Computed values

silver chromium thiophosphate (AgCrP2S6) (#13), uniaxial [001] strain of +2.4% by LAK (remark: not the ground state) => net magnetic moment μ 0.3 μB per atom
As1 B2 Sb1 (#115) by MACE-MPA-0 (machine-learned potential) => G_H 63.55 GPa, VRH Young's modulus 166.2 GPa, C11 222.9 GPa, C12 77.81 GPa, C13 120.1 GPa, C33 218.9 GPa
Zn2HgTe3 (P1) by DFT-HSE06 => E_f -0.4 eV atom⁻¹
WPd3Rh5 (Imm2) by r²SCAN+rVV10 (remark: doubtful: it includes the strain energy of another functional's geometry) => E_f -0.1 eV atom⁻¹
monoclinic indium digermanate, under +4.5% shear between [001] and [010] by PET-OMat-S (machine-learned potential) => total energy per atom referenced to zero strain 5.249 meV atom⁻¹, τ 2.766 GPa
zinc telluride (ZnTe) (#181), at a pressure of 8 GPa by DFT-PBEsol => hole effective mass (harmonic mean over directions) 0.247 mₑ; vs experimental value: ZnTe (zincblende, F-43m) at ambient pressure: hole mass 0.68 m_e (300 K)
N2 Sc3 Sn1 (#194) by HISS => cell volume per atom 15 A^3/atom
Fe2InSi (P4/mmm) by WC => density of states N(E) averaged over approximately E_F ± 0.2 eV 0.991 states/eV per atom, Fermi velocity averaged over the Fermi surface 2.431 10⁵ m/s, spin polarization near E_F -49.00 %, maximum site-projected spin moment 0.733 μB
C2 Mn6 O1 (#136) by DFT-PBEsol => net magnetic moment μ 1.3 μB per atom
LiSn2Cl5 (P1) by DFT-HSE06 => computed band gap E_g 3.3 eV
cadmium(II) selenide (CdSe) (#166), using the CdTe cell parameters by HSE06+D3 => C33 3.26 GPa, C44 1.27 GPa, isotropic Poisson ratio (VRH) 0.213; vs experimental value: unstrained CdSe (P63mc): Poisson's ratio 0.37
C4 Nb2 Si1 Ta1 (#156), ordered P3m1 structure with 30% unlike-atom pairs by DFT-PBEsol => E_f 0.1 eV atom⁻¹
Ba1 Cu1 La1 S2 Se1 (#63), +1.5% (100) biaxial strain by DFT-r2SCAN => total energy per atom referenced to zero strain 2.942 meV atom⁻¹, mean in-plane stress σ_∥ (positive = tensile) 1.228 GPa
Pb4GaTaO8 (Cmmm), at 4 GPa by DFT-PBEsol => CBM effective mass 0.32 mₑ
U2 Zr1 (#191) by DFT-PBEsol => E_f 0.1 eV atom⁻¹
Sb3SeS (Cmcm) by r²SCAN+D3(BJ) (remark: doubtful) => density of states N(E) averaged over approximately E_F ± 0.2 eV 0.290 states/eV per atom